With HSE06 on r²SCAN geometries, we obtain for an O atom (bonded to 1 In, 2 Ga and 1 Zn; 2.64 Å from the defect) at interstitial H (charge -1; as H on metal; nearest metals Ga at 1.7 Å, Zn at 1.8 Å, Ga at 2.9 Å, Zn at 2.9 Å and Ga at 3.2 Å) in amorphous InGaZnO₄ (a-InGaZnO₄) (remark: such values missed their lab check; a learned potential made the glass; usually not the lowest form at this charge) a ¹⁷O QCC (C_Q) of -3.16 MHz.
Calculations on an O atom (bonded to 2 In and 1 Ga; 3.29 Å from the defect) at interstitial H (charge -1; as H on metal; nearest metals Zn at 1.6 Å, Ga at 1.8 Å, In at 3.1 Å, Ga at 3.2 Å and Ga at 3.2 Å) in amorphous In-Ga-Zn-O (In:Ga:Zn = 1:2:1) with HSE06 on r²SCAN geometries (remark: such values missed their lab check; a learned potential made the glass; usually not the lowest form at this charge) yield a ¹⁷O QCC (C_Q) of 5.50 MHz.
With HSE06 on r²SCAN geometries, we obtain for an O atom (bonded to 2 In and 1 Ga; 3.32 Å from the defect) at an O vacancy holding one H (charge +1; as H on metal; the missing O was bonded to 3 In and 1 Ga; nearest metals Ga at 1.8 Å, In at 2.3 Å, In at 2.4 Å, In at 2.8 Å and In at 3.7 Å) in amorphous In-Ga oxide (In:Ga = 3:1) (remark: such values missed their lab check; a learned potential made the glass) a ¹⁷O QCC (C_Q) of 5.51 MHz.
Calculations on an O atom (bonded to 1 In and 2 Ga; 3.28 Å from the defect) at an O vacancy (charge 0; the missing O was bonded to 2 In and 2 Ga; nearest metals Ga at 1.5 Å, Ga at 1.9 Å, In at 2.4 Å, In at 2.5 Å and Zn at 3.5 Å) in amorphous In-Ga-Zn oxide (In:Ga:Zn = 4:2:3) with HSE06 on r²SCAN geometries (remark: such values missed their lab check; a learned potential made the glass; it may ionize in a larger cell) yield a ¹⁷O QCC (C_Q) of 5.86 MHz.